Calculated properties

a-SiO2 surface at a coverage of 4.1 OH/nm², band of the rock of CH3 bonded to Si (the 2nd highest in wavenumber of 3 such; one mode per cell) at the reacting site after the step O-H* + SiMe3(NEt2) → O-SiMe2(NEt2)* + CH4, computational cell 1.5 nm² in area; rev-vdW-DF2 (remark: not checked against measurements; one small patch, and a learned potential made the glass; the product may have lower forms); out-of-plane IR intensity per cell: 1.5 km/mol